First-principles data

We ran SCAN on Se2 Ta1 (P63/mmc) (remark: doubtful) and found that its density of states within about 0.4 eV of the Fermi level is 0.625 states/eV per atom.